Formula & Space group & Theory & Result \\
\hline
Bi(CO3)F & P-62m & r2SCAN meta-GGA & electron effective mass in the ab plane 2.2 m_0; conduction-band effective mass along c 0.47 m_0 \\
C₁₀H₈FNO₄ & P1̄, triclinic & r2SCAN+rVV10 & effective mass mn* for electrons 3° away from [011̄] 3.9 m_0; effective mass mn* for electrons 16° away from [11̄1̄] 14 m_0; effective electron mass at 14° to the a direction 40 m_0 \\
Mg2VN3 & Cmc21 & r2SCAN meta-GGA & conduction-band effective mass along c 0.74 m_0; electron effective mass me* along the b direction 2.5 m_0; electron effective mass along [100] 3.1 m_0 \\
Sr4FeOsO8 & Cmmm & r2SCAN+U & conduction-band effective mass along c 0.76 m_0; electron effective mass along [100] 38 m_0 \\